{"formula": "silver indium diselenide (AgInSe2)", "sg": "I-42d", "xc": "dielectric-dependent hybrid r2SCAN", "calculated band gap with SOC [eV]": 1.07, "lab value": "band gap = 1.18 eV"}
{"formula": "B0.6Si0.4O1.7/GaN stack", "xc": "r2SCAN meta-GGA", "remark": "a learned potential made the glass", "ρ (insulator) [g cm⁻³]": 1.827, "high-frequency dielectric constant of the insulator": 2.000}
{"formula": "SnSe2 monolayer/Mg(10-10)", "xc": "r2SCAN+rVV10 with HSE06 band edges", "remark": "the sheet didn't stay whole; this method failed a lab check: a barrier's change between two contacts, against spectra", "n-type barrier height [eV]": -0.293, "p-type barrier height [eV]": 1.728}
{"formula": "Al2O3 with a largely disordered V3Sr metal gate, with 7 O/nm² at the interface", "xc": "r2SCAN meta-GGA", "remark": "a learned potential made the glass", "separated-electrode WF [eV]": 2.720}
{"formula": "Cu(111)–zircon-structured ScPO4(100) interface", "xc": "r2SCAN+rVV10 with HSE06 band edges", "n-type barrier height [eV]": 2.14}
{"formula": "tetragonal SnO2(100)/trigonal ThCu2P2(10-11) junction", "xc": "r2SCAN+rVV10 with HSE06 band edges", "valence band offset of SnO2 with respect to ThCu2P2 [eV]": -3.09, "conduction band offset of SnO2 with respect to ThCu2P2 [eV]": -0.59}
{"formula": "crystalline ZrAlN2 on amorphous ZrO2", "xc": "r2SCAN meta-GGA", "remark": "a learned potential made the glass; this method failed its lab check", "EWF [eV]": 3.529}
{"formula": "film of tetragonal Pa(110) on orthorhombic AlInN2(010) [wurtzite (10-10)]", "xc": "r2SCAN+rVV10", "d_min (film–substrate) [angstrom]": 2.19, "interface dipole potential step ΔV [eV]": -0.36}
{"formula": "cubic YPt2(100) contact to cubic BeS(100)", "xc": "r2SCAN+rVV10 with HSE06 band edges", "remark": "this method failed a lab check: a barrier's change between two metals on one substrate", "n-type barrier height [eV]": 1.25, "p-type barrier height [eV]": 2.83}
{"formula": "hexagonal InN(11-20)/cubic TiCoSb(110) junction", "xc": "r2SCAN+rVV10 with HSE06 band edges", "valence band offset of InN with respect to TiCoSb [eV]": -0.86, "conduction band offset of InN with respect to TiCoSb [eV]": -1.58}
{"formula": "ZrO2 with a crystalline Ta3NbN4 metal gate, with 4.5 O/nm² at the interface", "xc": "r2SCAN meta-GGA", "remark": "a learned potential made the glass", "separated-electrode WF [eV]": 6.398}
{"formula": "Pd3Pb on GaAs(001)", "xc": "r2SCAN with HSE06 band edges", "remark": "this method failed its lab check", "n-type barrier height [eV]": 0.66, "p-type barrier height [eV]": 0.57}
{"formula": "LaSi on AlGaN2(10-10)", "xc": "r2SCAN with HSE06 band edges", "remark": "this method failed its lab check", "n-type barrier height [eV]": 1.88, "p-type barrier height [eV]": 2.30}
{"formula": "film of hexagonal YCu5(10-10) on hexagonal Ho(0001)", "xc": "r2SCAN+rVV10", "interfacial work of separation [J/m2]": 3.17, "d_min (film–substrate) [angstrom]": 2.65, "junction contact potential [eV]": 0.99}
{"formula": "P63/mmc MnTe(11-20) on P63mc CdSe(10-10)", "xc": "r2SCAN+rVV10", "interfacial work of separation [J/m2]": 0.69, "d_min (film–substrate) [angstrom]": 2.60, "interface dipole potential step ΔV [eV]": -0.01}
{"formula": "Hf2Ga3/CdSe(000-1) metal-semiconductor junction", "xc": "r2SCAN with HSE06 band edges", "remark": "this method failed its lab check", "n-type barrier height [eV]": 0.01, "p-type barrier height [eV]": 1.40}
{"formula": "Au2Ga/InAlP2(001) metal-semiconductor junction", "xc": "r2SCAN meta-GGA", "interfacial energy per unit area (γ_int) [J/m2]": 0.44}
{"formula": "Pt3Sn(111)–Hf-terminated orthorhombic perovskite-structured SrHfO3(010) interface", "xc": "r2SCAN+rVV10", "remark": "this method failed a lab check: a work of adhesion's change between two substrates", "interfacial work of separation [J/m2]": 1.21, "work of adhesion (capped at twice the metal surface energy) [J/m2]": 1.21, "equilibrium contact angle [deg]": 107}
{"formula": "MoSSe monolayer (S side down)/Cd(10-10)", "xc": "r2SCAN+rVV10 with HSE06 band edges", "remark": "this method failed a lab check: a barrier's change between two contacts, against spectra", "n-type barrier height [eV]": 0.271, "p-type barrier height [eV]": 1.676}
{"formula": "Al2O3 with a crystalline Hf3Mo metal gate", "xc": "r2SCAN meta-GGA", "remark": "a learned potential made the glass", "separated-electrode WF [eV]": 4.035, "ideal work of separation with unrelaxed surfaces [J/m2]": 3.884}
{"formula": "film of cubic GeTe(100) on tetragonal Ga2AsP(100) [zincblende (110)]", "xc": "r2SCAN+rVV10", "interfacial work of separation [J/m2]": 0.61, "d_min (film–substrate) [angstrom]": 2.43, "interface dipole potential step ΔV [eV]": -0.47}
{"formula": "SrHf0.75Ge0.25O3/AgTaO3, coherently strained to (001)-oriented PrScO3", "xc": "a dielectric-dependent hybrid + spin-orbit coupling", "valence band offset of SrHf0.75Ge0.25O3 with respect to AgTaO3 [eV]": -0.934, "calculated band gap of SrHf0.75Ge0.25O3 [eV]": 6.444, "calculated band gap of AgTaO3 [eV]": 3.173}
{"formula": "largely disordered Tc3Zr on amorphous HfO2 with 7 O/nm² between them", "xc": "r2SCAN meta-GGA", "remark": "a learned potential made the glass; this method failed its lab check", "EWF [eV]": 4.238}
{"formula": "Pm-3m LaZn(110) on R3m GeTe(11-20)", "xc": "r2SCAN+rVV10", "d_min (film–substrate) [angstrom]": 2.47, "interface dipole potential step ΔV [eV]": -1.15}
{"formula": "Im-3m Nb(100) on P21/c La2SiO5(100)", "xc": "r2SCAN+rVV10 with HSE06 band edges", "remark": "this method failed a lab check: a barrier's change between two metals on one substrate", "n-type barrier height [eV]": 1.68, "p-type barrier height [eV]": 4.56}
{"formula": "Sb2Te3 monolayer/NbC(100)", "xc": "r2SCAN+rVV10 with HSE06 band edges", "remark": "the sheet didn't stay whole; this method failed a lab check: a barrier's change between two contacts, against spectra", "n-type barrier height [eV]": -0.356, "p-type barrier height [eV]": 1.09}
{"formula": "NiSi on Si(001), with segregated Te", "xc": "r2SCAN with HSE06 band edges", "remark": "this method failed its lab check", "n-type barrier height [eV]": 0.35, "p-type barrier height [eV]": 0.77}
{"formula": "film of cubic LaSn3(110) on cubic La2O3(110)", "xc": "r2SCAN+rVV10", "d_min (film–substrate) [angstrom]": 2.23, "interface dipole potential step ΔV [eV]": 1.84}
{"formula": "P substituting for Si at the TiN(111)/Si(111) interface", "case": "0.65×10¹⁴ per cm²", "xc": "r2SCAN meta-GGA", "remark": "an idealized interface; this method failed its lab check", "change in n-type Schottky barrier height (doped − undoped) [eV]": -0.02}
{"formula": "film of cubic Y2C3(110) on monoclinic SrBiO3(010)", "xc": "r2SCAN+rVV10", "remark": "this method failed a lab check: work of separation", "interfacial work of separation [J/m2]": 4.44}
{"formula": "GaAsSb (Sb fraction 0.25)/Al0.625Ga0.375As0.75Sb0.25, coherently strained to (001)-oriented GaAs", "xc": "HSE06 + spin-orbit coupling", "conduction band offset of Al0.625Ga0.375As0.75Sb0.25 with respect to GaAs0.75Sb0.25 [eV]": 0.193, "valence band offset of GaAs0.75Sb0.25 with respect to Al0.625Ga0.375As0.75Sb0.25 [eV]": 0.285, "calculated band gap of GaAs0.75Sb0.25 [eV]": 0.941, "calculated band gap of Al0.625Ga0.375As0.75Sb0.25 [eV]": 1.420}
{"formula": "film of monoclinic Y2SiO5(11-1) on tetragonal PtS(112)", "xc": "r2SCAN+rVV10", "interfacial work of separation [J/m2]": 1.16, "d_min (film–substrate) [angstrom]": 2.02, "interface dipole potential step ΔV [eV]": -1.51}